DFT results

r2SCAN+rVV10 predicts that a full inhibitor layer of CF3COOH (bound by CF3COOH → C2O2F3* + ½ H2) on pristine Cu(111) (1.48 nm² cell, 6.1 molecules per nm²) has a mean interatomic distance of the O-Cu bonds to the surface of 2.04 angstrom, a mean fragment charge (Bader) for the largest adsorbed piece of a molecule of -0.65 e and a dipole moment change per cell with respect to the uninhibited surface (positive end outward = positive) of -1.15 e Å.